Simulation summary

SnZrS4, 2D slab; DFT (PBEsol); CBM effective mass: 0.72 m₀